According to MACE-MPA-0 (machine-learned potential), Ni3S2 [R32] (-1.5% biaxial strain in the (0001) plane) has an E_strain of 4.135 meV/atom and an average in-plane stress (σxx + σyy)/2 (tensile > 0) of -3.384 GPa.